cubic GaAs, O dopant on an As site adjacent to an interstitial H atom, charge +1, spin 1/2, about Cs symmetry, nucleus: As with 4 Ga at 2.45 Å, 6.09 Å from the atom with the most spin, mean of 2 alike / PBEsol on HSE06 geometries (remark: this charge is never the stable one; the sign means little, as η is near 1) / ⁷⁵As NQCC -4.92 MHz